Simulation summary

1. Be2Cd2SeTe3 in Fmm2: r2SCAN volume 26.9 Å³ per atom
2. Ga4NP2Bi in R3m, #160: PBEsol density of states within about 0.2 eV of the Fermi level 0.236 states/eV per atom
3. CdTa2O6 in C2/m, #12: HSE06 calculated smallest direct gap 5.459 eV
4. SrPdPt2O6 in Cmmm, #65, (100) in-plane biaxial strain of +3%: r2SCAN lowest optical phonon at the zone centre (negative if imaginary) 106.5 cm⁻¹
5. Rb2HgF6 in Fm-3m, #225: PBEsol (remark: doubtful: a missing or small moment may come from starting with too little spin, or none) density of states within about 0.2 eV of the Fermi level 0.991 states/eV per atom
6. AgCuCdSiS4 in I-4, #82: MACE-MPA-0 (machine-learned potential) shear modulus (Hill average) 19.76 GPa, Young's modulus (Hill average) 53.47 GPa, elastic constant C11 83.92 GPa, elastic constant C12 57.28 GPa, elastic constant C13 50.19 GPa, elastic constant C33 68.52 GPa
7. AgCuAlGaTe4 in I-4, #82: optB88-vdW calculated band gap 0.00 eV
8. Sr4Cd in Pm-3m: PBEsol lowest optical phonon at the zone centre (negative if imaginary) 21.52 cm⁻¹, electron-phonon coupling constant λ 0.536, electrons' mean free path at 300 K 4.333 nm
9. Pb2CdSnTe4 in R-3m, #166: LDA lowest optical phonon at the zone centre (negative if imaginary) 42.88 cm⁻¹
10. K2AuCoO4 in Pm, #6: LDA net moment 0.00 μB per atom
11. Sn4S3O3 in Cm, #8: HLE17 mean electron mass 0.55 electron masses
12. LaRu in Pm-3m, #221: PBEsol density of states within about 0.2 eV of the Fermi level 0.760 states/eV per atom, shear modulus (Hill average) 21.22 GPa, Young's modulus (Hill average) 59.65 GPa, elastic constant C11 153.8 GPa, elastic constant C12 81.38 GPa, elastic constant C44 14.60 GPa
13. ScGaN2 in P3m1, -4.5% uniaxial strain along [1-100]: r2SCAN lattice constant a 3.274 Å, lattice constant c 5.343 Å, density 4.639 g/cm³, mean distance to the nearest neighbour 1.974 Å, shortest distance from Ga to its first shell of neighbours 1.945 Å, longest distance from Ga to its first shell of neighbours 2.018 Å
14. Ba2BN2I in R-3m, #166: LDA lowest optical phonon at the zone centre (negative if imaginary) 41.36 cm⁻¹
15. Ag2CdSnS4 in Pm, #6, +3% uniaxial strain parallel to [100]: HSE12s calculated band gap 0.55 eV
16. W2B in I4/mcm, #140, (110) in-plane biaxial strain of -0.75%: OFR2 density of states within about 0.2 eV of the Fermi level 0.560 states/eV per atom, energy relative to the unstrained cell 2.830 meV/atom, mean in-plane stress, positive in tension -4.870 GPa
17. MgHg2ZnS4 in R3m, #160: r2SCAN+D3(BJ)-ATM hole mass (harmonic mean over directions) 0.319 m_e
18. CrAsSiO in P4/nmm: PBEsol+SOC largest spin moment on one atom 3.320 μB, largest orbital moment on one atom, in size 0.037 μB
19. kotulskite (PdTe) in P63/mmc, -1.2% uniaxial strain along [1-100]: r2SCAN (remark: without LO-TO splitting) top optical phonon 165 cm⁻¹
20. Ag6AsPS8 in Pm, #6, -0.8% uniaxial strain parallel to [100]: HSE06 (remark: without LO-TO splitting) top optical phonon 533 cm⁻¹
21. ZnInAlS4 in I-4: r2SCAN (remark: without LO-TO splitting) top optical phonon 440 cm⁻¹
22. In3GaSe2S2 in R3m, at 6 GPa: rVV10 calculated band gap 0.55 eV
23. LiCa2AgCl6 in R3, #146: PET-MAD-S 1.6 (machine-learned potential) shear modulus (Hill average) 11.55 GPa, Young's modulus (Hill average) 30.98 GPa, elastic constant C11 46.72 GPa, elastic constant C12 25.64 GPa, elastic constant C13 25.57 GPa, elastic constant C33 46.76 GPa
24. Ag2YInI6 in R3, #146: PET-OMat-S (machine-learned potential) volume 38.7 Å³ per atom